Within HSE06, a complex of substitutional Si on the Ga site and a vacant Ga site in GaN (charge +1, spin 3/2, about C1 symmetry, nucleus: Ga with 4 N at 1.93 to 1.94 Å, 1.93 Å from the atom with the most spin) (remark: a state with opposed spins is lower; the ground state is unsure) is found to have a quadrupole coupling eQVzz/h of ⁶⁹Ga of 10.1 MHz, a field-gradient asymmetry η of 0.35, a net spin on the atom (in its Voronoi cell) of -0.004 electrons, a net s spin on the atom (in its PAW sphere) of -0.006 electrons, a net p spin on the atom (in its PAW sphere) of -0.011 electrons and a net d spin on the atom (in its PAW sphere) of 0.010 electrons.